DFT results

## Sc2RhIn (Fm-3m, cubic)
r²SCAN results
E_form: -0.68 eV atom⁻¹

## TiNb3O6 (R-3, rhombohedral)
r²SCAN results
E_form: -2.79 eV atom⁻¹

## MgB2C2 (Pmmn, orthorhombic)
r²SCAN results
E_form: -0.19 eV atom⁻¹

## Ge7WTe16 (I-4, tetragonal)
r²SCAN+rVV10 results
E_form: 0.04 eV atom⁻¹

## La4PtO8 (Cmmm, orthorhombic)
r²SCAN+U+rVV10 results
E_form: -3.01 eV atom⁻¹

## Ba2GeO4 (I4/mmm, tetragonal)
r²SCAN+U results
E_form: -2.65 eV atom⁻¹

## Ni20Sn3B6 (Fm-3m)
r²SCAN results
E_form: -0.25 eV atom⁻¹

## AgGa3(NO2)4(NO3)16 (P1, triclinic)
r²SCAN+rVV10 results
E_form: -0.40 eV atom⁻¹

## Ba15SrSn8Te24 (P1, triclinic)
HSEsol results
E_form: -1.41 eV atom⁻¹

## LaNi4Al (Cmmm, orthorhombic)
r²SCAN results
E_form: -0.42 eV atom⁻¹
expt.: LaNi4Al (P6/mmm): formation enthalpy -0.4263 eV/atom (298 K)

## ordered InSb0.25As0.75 (P-43m, cubic)
r²SCAN+rVV10 results
E_form: -0.30 eV atom⁻¹

## Ti3PdO (I4/mcm, tetragonal)
r²SCAN results
E_form: -1.42 eV atom⁻¹

## Hf2VFeAl2 (Cmcm, orthorhombic)
r²SCAN results
E_form: -0.35 eV atom⁻¹

## Nb2PdTe6 (P-31m, trigonal), spin-restricted
r²SCAN+rVV10 results
E_form: -0.34 eV atom⁻¹

## Nb2W3 (I4/mmm, tetragonal)
r²SCAN results
E_form: -0.05 eV atom⁻¹

## Ti7SiO16 (Pc, monoclinic)
r²SCAN results
E_form: -3.24 eV atom⁻¹

## ErAl2Si2 (P-3m1)
r²SCAN results
E_form: -0.40 eV atom⁻¹

## layered LiCrO2 (R-3m)
r²SCAN+rVV10 results
E_form: -2.47 eV atom⁻¹

## post-perovskite Fe2O3 (Cmcm, orthorhombic)
r²SCAN+U+rVV10 results
E_form: -1.55 eV atom⁻¹
expt.: Fe2O3 (R-3c): formation enthalpy -824.2 kJ/mol

## Ti3SbN (Pm-3m)
r²SCAN results
E_form: -0.98 eV atom⁻¹

## IrNb15S32 (P1)
r²SCAN results
E_form: -1.13 eV atom⁻¹

## wurtzite HgS
r²SCAN+rVV10 results
E_form: -0.20 eV atom⁻¹
expt.: HgS (phase not stated): formation enthalpy -58.2 kJ/mol (298 K)

## VSb2 (I4/mcm, tetragonal)
r²SCAN results
E_form: -0.09 eV atom⁻¹

## LiV64Si31C32 (P-6m2)
r²SCAN results
E_form: -0.58 eV atom⁻¹

## Mg31Ru32GeP32 (Cm, monoclinic)
GGA-PBEsol results
E_form: -0.65 eV atom⁻¹

## MoZn7 (Fm-3m, cubic)
GGA-PBEsol results
E_form: -0.01 eV atom⁻¹

## BiSiTe3 (P-31m)
r²SCAN+D4 results
E_form: -0.23 eV atom⁻¹

## SrZr(BO3)2 (R-3, rhombohedral)
r²SCAN+rVV10 results
E_form: -3.21 eV atom⁻¹

## CsDyMo2O8 (Pccm), no spin
r²SCAN+rVV10 results
E_form: -2.69 eV atom⁻¹

## Sc4Co3Cu (P4/mmm)
r²SCAN+rVV10 results
E_form: -0.29 eV atom⁻¹

## BaCa2RuO5 (Immm, orthorhombic)
r²SCAN results
E_form: -2.55 eV atom⁻¹

## CeAgAs2 (P4/nmm, tetragonal)
r²SCAN results
E_form: -0.89 eV atom⁻¹